Simulation summary

formula, space group, system, functional, remark, result
β-gallia, -, complex formed by Hf at the Ga position and a missing O atom, PBE0, -, E_bind (positive = bound) for Hf_Ga^{•} + v_O^{×} → (Hf_Ga–v_O)^{•} -0.56 eV
La4YN4, C2/m, -, DFT-r2SCAN, -, main component Vzz of the EFG tensor at Y 1.48 ×10²¹ V/m²; asymmetry parameter of the electric field gradient at Y 0.40
a-Si3N4, -, "missing N atom, mean across sites", DFT-HSE06, this method missed its lab check in oxides; a learned potential made the glass, "Et − EV, vertical transition -1 → 0 1.26 eV; vertical defect level below Ec, charge state -1 to 0 2.96 eV"
Fd-3m MgAl2O4(110) on Pm-3m CsPbCl3(110), -, -, r²SCAN+rVV10 with HSE06 band edges, this method missed its lab check, conduction band offset (film relative to the substrate) 3.32 eV
cubic Gd3Ga5O12(110)/cubic PbSe(110) heterojunction, -, -, r²SCAN+rVV10 with HSE06 band edges, 4f levels left out; this method missed its lab check, conduction band offset (film relative to the substrate) 1.79 eV
scheelite lutetium orthoniobate, -, missing Lu atom, r²SCAN with HSE06 band edges, further charges may be stable, number of unpaired electrons in the +1 charge state 0.00; number of unpaired electrons in the 0 charge state 1
CdSb-type ZnAs(001)/rock-salt LiH(100) heterojunction, -, -, r²SCAN+rVV10 with HSE06 band edges, -, valence band offset (film relative to the substrate) 1.92 eV; conduction band offset (film relative to the substrate) -1.13 eV
CaB4S7, Pmn21, interstitial B, r²SCAN with HSE06 band edges, further charges may be stable, number of unpaired electrons in the -3 charge state 0.00
LaScIr, Pnma, -, DFT-r2SCAN, -, main component Vzz of the EFG tensor at Ir 44.0 ×10²¹ V/m²; asymmetry parameter of the electric field gradient at Ir 0.13; Ir quadrupolar coupling magnitude 867 MHz; maximum iridium nuclear quadrupole resonance (NQR) frequency 435 MHz
V5Al, Cmmm, -, r²SCAN + spin-orbit coupling, -, MAE/V 0.021 MJ/m³; magnetic anisotropy energy (MAE) 0.0036 meV per magnetic atom
SrCa2Ga, Pnma, -, DFT-r2SCAN, -, main component Vzz of the EFG tensor at Sr -5.50 ×10²¹ V/m²; asymmetry parameter of the electric field gradient at Sr 0.96; Sr quadrupolar coupling magnitude 40.6 MHz; maximum strontium nuclear quadrupole resonance (NQR) frequency 6.23 MHz; main component Vzz of the EFG tensor at Ca 2.83 ×10²¹ V/m²; asymmetry parameter of the electric field gradient at Ca 0.40
TaSeO5, P1, -, DFT-r2SCAN, -, switching energy barrier ΔE (upper limit) 223 meV/atom; upper bound to the double-well depth of the polar distortion 138 meV/atom; upper limit on the intrinsic ferroelectric switching field Esw 272 MV/cm
CaLa2Al, P4/mmm, -, DFT-r2SCAN, -, main component Vzz of the EFG tensor at Ca -1.11 ×10²¹ V/m²; asymmetry parameter of the electric field gradient at Ca 0.30; Ca quadrupolar coupling magnitude 1.10 MHz; maximum calcium nuclear quadrupole resonance (NQR) frequency 0.233 MHz; main component Vzz of the EFG tensor at La -6.32 ×10²¹ V/m²; asymmetry parameter of the electric field gradient at La 0.48
C16H16HgN2O8S2, P-1, -, r²SCAN+rVV10, -, main component Vzz of the EFG tensor at N -0.30 ×10²¹ V/m²; asymmetry parameter of the electric field gradient at N 0.44; N quadrupolar coupling magnitude 0.151 MHz; main component Vzz of the EFG tensor at Hg -43.8 ×10²¹ V/m²; asymmetry parameter of the electric field gradient at Hg 0.58
Ag3MnF8, C222, -, DFT-HSE06, -, maximum absolute site-projected moment within Mn spheres 2.69 μ_B; maximum absolute site-projected moment within Ag spheres 0.31 μ_B; maximum absolute site-projected moment within F spheres 0.14 μ_B
CuMnIrS4, Imma, -, DFT-r2SCAN, -, asymmetry parameter of the electric field gradient at Cu 0.26; asymmetry parameter of the electric field gradient at Mn 0.14
K3OI, Pm-3m, "Ba at the K position, growth conditions most conducive to defect formation", r²SCAN+rVV10 with HSE06 band edges, further charges may be stable, defect formation energy of the +1 charge state for EF at the valence band edge -0.68 eV; defect formation energy of the 0 charge state for EF at the valence band edge 1.62 eV
barium zirconium oxide, I4/mcm, Zr interstitial, r²SCAN with HSE06 band edges, -, (4+/3+) CTL below the CBM 1.04 eV; (3+/2+) CTL above the VBM 4.00 eV; (3+/2+) CTL below the CBM 0.70 eV; (2+/0) CTL above the VBM 4.04 eV; (2+/0) CTL below the CBM 0.66 eV
Y2CoZn, P21/m, -, r²SCAN + spin-orbit coupling, -, orbital moment μL of Co for spins parallel to [−0.03 0 1] 0.081 μ_B; orbital moment μL of Zn for spins parallel to [−0.03 0 1] -0.002 μ_B; orbital moment μL of Co for spins parallel to [1 0 0.27] 0.081 μ_B; orbital moment μL of Zn for spins parallel to [1 0 0.27] -0.002 μ_B
SrTiO3, P4mm, "interstitial Ti, in the growth that favours it most", r²SCAN with HSE06 band edges, "further charges may be stable; By its imaginary polar vibration the perfect crystal would distort at 0 K, and these numbers are for the undistorted form", defect formation energy at mid-gap -1.71 eV
Yb3Ge5/InGaP2(001) interface, -, -, DFT-r2SCAN, -, specific interfacial energy -0.02 J/m2
YMgZn, P-62m, "neutral Y vacancy, Y-rich", DFT-r2SCAN, ends as Zn on Y's site beside a vacancy of Zn, energy of formation 2.59 eV
ordered Cd0.5Zn0.5O, Pna21, -, DFT-r2SCAN, -, electron polaron effective mass 0.13 m_e
1T-chromium diselenide, -, -, r²SCAN + spin-orbit coupling, -, chromium orbital moment m_orb for S ∥ c -0.013 μ_B; selenium orbital moment m_orb for S ∥ c 0.005 μ_B; orbital moment μL of Cr for spins parallel to the a axis -0.009 μ_B; orbital moment μL of Se for spins parallel to the a axis 0.007 μ_B